Calculated properties

tetragonal LaRh2Sn2 [I4/mmm] was studied in r2SCAN, where its ρλ product along the least favorable axis equals 21.9 ×10⁻¹⁶ Ω m². Within r2SCAN, tetragonal Hf2NbRh [P4/mmm] is found to have a ρλ product along the least favorable axis of 9.28 ×10⁻¹⁶ Ω m². Within r2SCAN, orthorhombic Ti6MoAl5 [Cmmm] is found to have a ρλ product along the least favorable axis of 31.1 ×10⁻¹⁶ Ω m² and a spin polarisation of the current of 20 %. Within r2SCAN, monoclinic Ba3Ga8Sn3 [C2/m] is found to have a ρλ product along the least favorable axis of 29.5 ×10⁻¹⁶ Ω m². CoFeS4 [P21/c] was studied in r2SCAN, where its ρλ product along the least favorable axis equals 101 ×10⁻¹⁶ Ω m² and its spin polarisation of the current equals 100 %. monoclinic NiPtGa6 [C2/m] was studied in r2SCAN, where its ρλ product along the least favorable axis equals 13.1 ×10⁻¹⁶ Ω m². Within r2SCAN, rhombohedral Sr3Mg7Zn2 [R-3m] is found to have a ρλ product along the least favorable axis of 19.8 ×10⁻¹⁶ Ω m². Within r2SCAN, Ca3Ni8Cu [R3m] is found to have a ρλ product along the least favorable axis of 24.8 ×10⁻¹⁶ Ω m² and a spin polarisation of the current of -10 %. Within r2SCAN, SmNiZn [P-62m] is found to have a ρλ product along the least favorable axis of 20.9 ×10⁻¹⁶ Ω m². Within r2SCAN, orthorhombic Y6NiIr5 [Cmmm] is found to have a ρλ product along the least favorable axis of 20.1 ×10⁻¹⁶ Ω m² and a spin polarisation of the current of 41 %. orthorhombic LaMgNiAl [Amm2] was studied in r2SCAN, where its ρλ product along the least favorable axis equals 25.3 ×10⁻¹⁶ Ω m². Within r2SCAN, WMoB2 [I41md] is found to have a ρλ product along the least favorable axis of 14.4 ×10⁻¹⁶ Ω m². rhombohedral YPt4CuAl2 [R-3m] was studied in r2SCAN, where its ρλ product along the least favorable axis equals 32.1 ×10⁻¹⁶ Ω m². ScCr2Al4 [I4/mmm] was studied in r2SCAN, where its ρλ product along the least favorable axis equals 74.4 ×10⁻¹⁶ Ω m² and its spin polarisation of the current equals -1 %. orthorhombic Ba2Ca [Pnma] was studied in r2SCAN, where its ρλ product along the least favorable axis equals 86.5 ×10⁻¹⁶ Ω m². Within r2SCAN, hexagonal Sc6CrBi2 [P-62m] is found to have a ρλ product along the least favorable axis of 135 ×10⁻¹⁶ Ω m² and a spin polarisation of the current of 9 %. Within r2SCAN, tetragonal Y4N3 [I4/mmm] is found to have a ρλ product along the least favorable axis of 27.0 ×10⁻¹⁶ Ω m². Within r2SCAN, tetragonal Zr4NbRh3 [P4/mmm] is found to have a ρλ product along the least favorable axis of 31.3 ×10⁻¹⁶ Ω m². Within r2SCAN, tetragonal Ti5Mn4Rh [P4/mmm] is found to have a ρλ product along the least favorable axis of 64.8 ×10⁻¹⁶ Ω m². Ag9Ga2Sn [P4/mmm] was studied in r2SCAN, where its ρλ product along the least favorable axis equals 12.4 ×10⁻¹⁶ Ω m². Within r2SCAN, SrPtZn2Sn [Imm2] is found to have a ρλ product along the least favorable axis of 21.8 ×10⁻¹⁶ Ω m². Within r2SCAN, hexagonal LaRu2 [P6_3/mmc] is found to have a ρλ product along the least favorable axis of 14.3 ×10⁻¹⁶ Ω m². orthorhombic Y2Cu2Ge3 [Cmcm] was studied in r2SCAN, where its ρλ product along the least favorable axis equals 72.5 ×10⁻¹⁶ Ω m². Within r2SCAN, BaMg11Ag [C2/m] is found to have a ρλ product along the least favorable axis of 21.9 ×10⁻¹⁶ Ω m². monoclinic Ta2VS6 [C2/m] was studied in r²SCAN+rVV10, where its ρλ product along the least favorable axis equals 492 ×10⁻¹⁶ Ω m². Within r2SCAN, hexagonal Ba2Au7Zn12 [P-6] is found to have a ρλ product along the least favorable axis of 37.0 ×10⁻¹⁶ Ω m². Within r2SCAN, hexagonal SrAu2In [P6_3/mmc] is found to have a ρλ product along the least favorable axis of 25.0 ×10⁻¹⁶ Ω m². MnSbSe2 [P21/m] was studied in r²SCAN+rVV10, where its ρλ product along the least favorable axis equals 133 ×10⁻¹⁶ Ω m². Within r2SCAN, Pd5PtIn2 [Pbam] is found to have a ρλ product along the least favorable axis of 11.9 ×10⁻¹⁶ Ω m². tetragonal CrNi2Cu [P4/mmm] was studied in r2SCAN, where its ρλ product along the least favorable axis equals 22.3 ×10⁻¹⁶ Ω m². Within r2SCAN, rhombohedral Zr6ON [R32] is found to have a ρλ product along the least favorable axis of 31.9 ×10⁻¹⁶ Ω m². hexagonal ScZnGa [P6_3mc] was studied in r2SCAN, where its ρλ product along the least favorable axis equals 92.0 ×10⁻¹⁶ Ω m².